First-principles data

compound; system; functional; remark; result
amorphous SiO2 surface bearing 4.1 OH groups per nm²; "reaction O-[C3H9Si]* + WCl5 → O-WCl4* + [C3H9Si]Cl at a full inhibitor layer of (dimethylamino)trimethylsilane (bound by SiMe3(NMe2) + H* → SiC3H9* + C2H7N; 2.8 per nm²), surface cell area 1.45 nm², p = 10 Pa"; transition-state theory on rev-vdW-DF2//r²SCAN+rVV10; "not checked against measurements; one patch of a glass that a learned potential made; the slab has a lower form; with estimated vibrations"; "log10 of the net rate per site in s⁻¹, ignoring competing reactions (250 °C) -15.2; log10 of the net rate per site in s⁻¹, ignoring competing reactions (400 °C) -11.9; log10 of the net rate per site in s⁻¹, ignoring competing reactions (550 °C) -9.7"
bare Ru(10-10); reaction HfCl4 → HfCl3* + Cl*, 0.92 nm² cell, gas at 10 Pa; transition-state theory on optB88-vdW//r²SCAN+rVV10; "r2SCAN+rVV10 missed its lab check on sticking probabilities; its electronic state is in doubt; r2SCAN+rVV10's magnetism here may be an artefact; the product can fall back, so it assumes a further step that takes 1 s"; "log10 of the net rate per site in s⁻¹, ignoring competing reactions (150 °C) -1.5; log10 of the net rate per site in s⁻¹, ignoring competing reactions (250 °C) -1.1; log10 of the net rate per site in s⁻¹, ignoring competing reactions (350 °C) -0.8; log10 of the net rate per site in s⁻¹, ignoring competing reactions (450 °C) -0.6"
W(110) (clean surface); "reaction [C4H7O]* + Hf(OtBu)4 → OtBu* + [C4H7O]Hf(OtBu)3* (Hf(OtBu)4 = tetrakis(tert-butoxo)hafnium) at a full inhibitor layer of butanal (bound by butanal → C4H7O* + ½ H2; 4.0 per nm²), less one molecule per cell,, surface cell area 1.48 nm², p = 10 Pa"; transition-state theory on r²SCAN+rVV10; "not checked against measurements; from a constrained structure, not a true saddle; the final products' energy is unknown; with estimated vibrations"; "log10 of the net rate per site in s⁻¹, ignoring competing reactions (150 °C) -27.7; log10 of the net rate per site in s⁻¹, ignoring competing reactions (250 °C) -23.8; log10 of the net rate per site in s⁻¹, ignoring competing reactions (350 °C) -21.1"
amorphous Al2O3 with 7.2 OH per nm²; "reaction C2H5S* → C2H4 + S* + H* at a full inhibitor layer of ethanethiol (bound by EtSH + OH* → C2H5S* + H2O; 4.5 per nm²), 1.11 nm² cell"; transition-state theory on rev-vdW-DF2//r²SCAN+rVV10; "r2SCAN+rVV10 missed its lab check on layers' densities and losses; one patch of a glass that a learned potential made; the slab has a lower form; with estimated vibrations"; "log10 of the net rate per site in s⁻¹, ignoring competing reactions (150 °C) -12.8; log10 of the net rate per site in s⁻¹, ignoring competing reactions (250 °C) -7.8; log10 of the net rate per site in s⁻¹, ignoring competing reactions (350 °C) -4.4; log10 of the net rate per site in s⁻¹, ignoring competing reactions (450 °C) -1.9"
a-Si3N4 with 4.3 NH2/nm² and 4.3 NH/nm²; "reaction [C2H3O2]* + TiCl4 → Cl* + [C2H3O2]TiCl3 at a full inhibitor layer of acetic acid (bound by AcOH + NH2* → C2H3O2* + NH3; 4.3 per nm²), less one molecule per cell,, surface cell area 1.16 nm², p = 10 Pa"; transition-state theory on r²SCAN+rVV10; "not checked against measurements; its edge-sharing tetrahedra may be unusually reactive; one patch of a glass that a learned potential made; the slab has a lower form; with estimated vibrations"; "log10 of the net rate per site in s⁻¹, ignoring competing reactions (150 °C) -13.8; log10 of the net rate per site in s⁻¹, ignoring competing reactions (250 °C) -8.7; log10 of the net rate per site in s⁻¹, ignoring competing reactions (350 °C) -6.6"
amorphous HfO2 with 6.7 OH per nm²; "reaction OH* + PhPO3H2 → C6H6O3P* + H2O (with further changes of bonds; PhPO3H2 = phenylphosphonic acid), 1.19 nm² cell, gas at 10 Pa"; transition-state theory on rev-vdW-DF2//r²SCAN+rVV10; "this method missed its lab check on sticking probabilities; one patch of a glass that a learned potential made; other bonds change too; with estimated vibrations"; "log10 of the net rate per site in s⁻¹, ignoring competing reactions (150 °C) 4.3; log10 of the net rate per site in s⁻¹, ignoring competing reactions (250 °C) 4.3; log10 of the net rate per site in s⁻¹, ignoring competing reactions (350 °C) 4.2; log10 of the net rate per site in s⁻¹, ignoring competing reactions (450 °C) 4.2"